Calculated properties

DFT (r2SCAN) run on ZrRhAu (P63/mmc) finished: R(450 nm) = 55 %, R(550 nm) = 50 %, R(633 nm) = 50 %, R(650 nm) = 49 %
DFT (r2SCAN) run on La6Ag2Au (P-3m1) finished: R(450 nm) = 57 %, R(550 nm) = 66 %, R(633 nm) = 67 %, R(650 nm) = 67 %
DFT (r2SCAN) run on Fe2Ni9Ga (P4/mmm, No. 123) finished: R(450 nm) = 64 %, R(550 nm) = 69 %, R(633 nm) = 70 %, R(650 nm) = 70 %
DFT (r2SCAN) run on Sr3ZnAl3Ge2 (P-62m, No. 189) finished: R(450 nm) = 58 %, R(550 nm) = 58 %, R(633 nm) = 58 %, R(650 nm) = 58 %